{"compound": "single Fe atom adsorbed on Rh(111)", "method": "PBEsol", "distance to the nearest Rh atom (at its lowest site) [Å]": 2.35, "height above the clean surface's outermost atom (at its lowest site) [Å]": 1.74, "Bader charge (at its lowest site) [e]": 0.50, "magnitude of its Hirshfeld spin moment (at its lowest site) [μB]": 3.35, "energy in the hcp hollow less that in the fcc hollow [eV]": -0.086}